regular Si-Si bond with added OH near the interface of nitrided SiO2 on Si(001), distance from interface 1 into the Si: 1.2 Å by r²SCAN (remark: one site in one model; a lower structure may be missing; not checked against measurements) -> binding energy relative to the gas-phase OH radical (positive when bound), Fermi energy at the VBM of Si 3.78 eV, passivation energy relative to a free OH radical (positive for binding), mid-gap Fermi level in Si 3.40 eV, passivation energy relative to a free OH radical (positive for binding), E_F at the conduction-band edge of Si 3.02 eV
a Ge dangling bond (backed by two Si and one Ge) with added OH near the interface of SiO2 on relaxed Si0.5Ge0.5(001), 0.9 Å into the Si0.5Ge0.5 from interface 1 by HSE (remark: one site in one model; the site was built around H, so may be tight; a lower structure may be missing; not checked against measurements) -> binding energy (positive if bound) relative to a free OH radical, charge 0 before and after 3.87 eV, binding energy (positive if bound) relative to a free OH radical, Fermi level at the VBM of Si0.5Ge0.5 3.87 eV, E_b relative to an isolated OH radical (positive if bound), E_F at midgap of Si0.5Ge0.5 3.71 eV, binding energy (bound if positive) w.r.t. the free OH radical, n-type limit with E_F at the CBM of Si0.5Ge0.5 3.24 eV
Si dangling bond (backed by three Si) with added OH near the interface of SiO2 on Si0.75Ge0.25(001) strained to Si, 0.8 Å deep in Si0.75Ge0.25, measured from interface 2 by r²SCAN (remark: one site in one model; the site was built around H, so may be tight; a lower structure may be missing; its depth differs with its charge; not checked against measurements) -> binding energy (positive if bound) relative to a free OH radical, charge 0 before and after 4.54 eV, binding energy (positive if bound) relative to a free OH radical, Fermi level at the VBM of Si0.75Ge0.25 4.54 eV, E_b relative to an isolated OH radical (positive if bound), E_F at midgap of Si0.75Ge0.25 4.54 eV, binding energy (bound if positive) w.r.t. the free OH radical, n-type limit with E_F at the CBM of Si0.75Ge0.25 4.41 eV
As dangling bond backed by one each of As, Ga and In, with an OH group added, near the interface of Al2O3 on As-terminated In0.5Ga0.5As(001), in In0.5Ga0.5As, 1.3 Å from the lower As-terminated In0.5Ga0.5As(001)/Al2O3 interface (no. 2) by HISS (remark: one site in one model; the site was built around H, so may be tight; a lower structure may be missing; the passivant doesn't stay bonded at the defect; the defect moves or rebonds away from this site; its depth differs with its charge; not checked against measurements) -> binding energy (positive if bound) relative to a free OH radical, charge -1 before and after 2.65 eV, E_b relative to an isolated OH radical (positive if bound), E_F at midgap of In0.5Ga0.5As 3.30 eV, binding energy (bound if positive) w.r.t. the free OH radical, n-type limit with E_F at the CBM of In0.5Ga0.5As 3.72 eV